Simulation summary

Calculations on the reaction MoCp(CO)2(NO)* + H* → Mo(CO)2(NO)* + CpH* on Mo(110) precovered with 4.6 H per nm² (1.75 nm² cell) with harmonic transition-state theory on optB88-vdW//rev-vdW-DF2 (remark: the same calculation in rev-vdW-DF2 missed its lab check on clean surfaces' barriers; the barrier may be too high, as the path starts above the reactants' lowest state; the path may rise further; only an estimate, as no saddle converged; may be too fast, as any rise to the separated fragments isn't counted; further bonds break past the saddle) yield a log10 of the forward rate constant in s⁻¹ at 200 °C, per site at unit coverages of -19.8, a log10 of the forward rate constant in s⁻¹ at 300 °C, per site at unit coverages of -13.6 and a log10 of the forward rate constant in s⁻¹ at 400 °C, per site at unit coverages of -9.2.

Calculations on *CH2CHCHCH2 + *O → *CH2CHCHCH + *OH on Ru(10-15) with harmonic transition-state theory on optB88-vdW//rev-vdW-DF2 (remark: the same calculation in rev-vdW-DF2 missed its lab check on barriers) yield a log10 of the forward rate constant in s⁻¹ at 200 °C, per site at unit coverages of -6.4, a log10 of the forward rate constant in s⁻¹ at 300 °C, per site at unit coverages of -3.1, a log10 of the forward rate constant in s⁻¹ at 400 °C, per site at unit coverages of -0.7 and a log10 of the reverse rate coefficient in s⁻¹ per surface site at 300 °C, for unit coverages of the reacting species of 3.3.

With harmonic transition-state theory on r2SCAN+rVV10//rev-vdW-DF2, we obtain for *Rh(CH3)(PF3)2 + *H → *Rh(PF3)2 + *CH4 on Rh(111) (remark: the same calculation in rev-vdW-DF2 missed its lab check on barriers; the slab's lower magnetic state isn't used) a log10 of the forward rate constant in s⁻¹ at 200 °C, per site at unit coverages of 5.4, a log10 of the forward rate constant in s⁻¹ at 300 °C, per site at unit coverages of 6.8, a log10 of the forward rate constant in s⁻¹ at 400 °C, per site at unit coverages of 7.8 and a log10 of the reverse rate coefficient in s⁻¹ per surface site at 300 °C, for unit coverages of the reacting species of 6.7.

Calculations on the reaction CH3CH2CH2CH2* → CH3CH2CH2CH* + H* on Ir(111) with harmonic transition-state theory on rev-vdW-DF2 (remark: this method missed its lab check on barriers) yield a decadic logarithm of the forward rate coefficient in s⁻¹ at 200 °C of 10.3, a decadic logarithm of the forward rate coefficient in s⁻¹ at 300 °C of 10.8, a decadic logarithm of the forward rate coefficient in s⁻¹ at 400 °C of 11.2 and a log10 of the reverse rate coefficient in s⁻¹ per surface site at 300 °C, for unit coverages of the reacting species of 8.4.